| compound | space group | case | method | result | measured |
|---|---|---|---|---|---|
| In2Ga3P4Sb | R3m | - | PET-MAD-S 1.6 (machine-learned potential) | bulk modulus 65 GPa | - |
| rock-salt CdS | Fm-3m | +1% biaxial strain in the (110) plane | r2SCAN meta-GGA | theoretical smallest direct gap 2.242 eV | unstrained CdS (hexagonal, P63mc): band gap = 2.42 eV |
| post-perovskite calcium tin oxide | - | uniaxial strain ∥ [100]: +2% | r2SCAN meta-GGA | longest distance from Sn to its first shell of neighbours 2.120 Å; mean transverse strain -0.311 % | - |
| BaCaSnF<sub>8</sub> | Cm | - | r2SCAN meta-GGA | electron effective mass 0.76 electron masses | - |